{"formula": "Ti2TaNi6Pt3", "sg": "Pmm2", "xc": "PET-OMat-S (machine-learned potential)", "bulk modulus [GPa]": 211}